With r²SCAN+rVV10, we obtain for a Si dangling bond (backed by three N) near the interface of Si3N4 on the polar faces of Al0.25Ga0.75N (1.0 Å into the amorphous Si3N4 from interface 2, the N face, (000-1), of Al0.25Ga0.75N against Si3N4, total charge 0, reaction: Si-H + HF → Si-F + H2) (remark: one path at one site in one model; not checked against measurements) an initial-state energy EIS referenced to the isolated neutral passivated dangling bond and HF(g) of -0.70 eV, a TS energy vs. isolated neutral passivated site + HF(g) of 1.19 eV, an E_final − [E(isolated neutral passivated site) + E(HF, gas)] of -0.55 eV and an asymptotic reaction energy (separated reactants to separated products) of -1.53 eV.